Task: estimate the r2SCAN+rVV10 result for CsHgBr3 (P3121).
Answer: m*_DOS (electrons) 0.50 m0, effective density of states in the conduction band at 300 K 9e+18 per cm³, spacing of the two lowest CBs 1.37 eV, effective mass (holes) 1.3 m0, hole DOS mass mdh 2.3 m0 and hole effective density of states (Nv) at 300 K 9e+19 per cm³

Q: What does r2SCAN give for Zr3SnO8 (#215)?
A: The m*_DOS (electrons) is 2.9 m0, the effective density of states in the conduction band at 300 K is 1.2e+20 per cm³, the spacing of the two lowest CBs is 0.00 eV, the effective mass (holes) is 3.7 m0, the hole DOS mass mdh is 16 m0 and the hole effective density of states (Nv) at 300 K is 1.6e+21 per cm³.

Q: What does r2SCAN give for Hg(HF2)2 (#70)?
A: The m*_DOS (electrons) is 0.48 m0, the effective density of states in the conduction band at 300 K is 8.3e+18 per cm³, the spacing of the two lowest CBs is 2.89 eV, the effective mass (holes) is 8.1 m0, the hole DOS mass mdh is 17 m0 and the hole effective density of states (Nv) at 300 K is 1.7e+21 per cm³.

Task: estimate the r2SCAN result for K2Ca4Si8O21 (#2).
Answer: m*_DOS (electrons) 0.50 m0, effective density of states in the conduction band at 300 K 8.8e+18 per cm³, spacing of the two lowest CBs 1.37 eV, effective mass (holes) 18 m0, hole DOS mass mdh 13 m0 and hole effective density of states (Nv) at 300 K 1.1e+21 per cm³

Task: estimate the r2SCAN result for HoCdRhO4 (#74).
Answer: m*_DOS (electrons) 0.49 m0, effective density of states in the conduction band at 300 K 8.6e+18 per cm³, spacing of the two lowest CBs 1.25 eV, effective mass (holes) 1.6 m0, hole DOS mass mdh 1.7 m0 and hole effective density of states (Nv) at 300 K 5.5e+19 per cm³

Task: estimate the r2SCAN result for zinc sulfide (#156).
Answer: m*_DOS (electrons) 0.20 m0, effective density of states in the conduction band at 300 K 2.2e+18 per cm³, spacing of the two lowest CBs 0.46 eV, effective mass (holes) 1.0 m0, hole DOS mass mdh 1.9 m0 and hole effective density of states (Nv) at 300 K 6.7e+19 per cm³
In experiments on ZnS (phase not stated), the hole mass is 0.58 m_e (300 K, zincblende and wurtzite not distinguished).

Task: estimate the r2SCAN result for Li2CuRuF8 (#65).
Answer: m*_DOS (electrons) 15 m0, effective density of states in the conduction band at 300 K 1.5e+21 per cm³, energy distance to the next-lowest conduction band with the same spin orientation 0.06 eV, effective mass (holes) 4.3 m0, hole DOS mass mdh 11 m0 and hole effective density of states (Nv) at 300 K 9e+20 per cm³

Task: estimate the r2SCAN result for KAg2InF6 (#14).
Answer: m*_DOS (electrons) 0.52 m0, effective density of states in the conduction band at 300 K 9.3e+18 per cm³, spacing of the two lowest CBs 2.06 eV, effective mass (holes) 10 m0, hole DOS mass mdh 13 m0 and hole effective density of states (Nv) at 300 K 1.2e+21 per cm³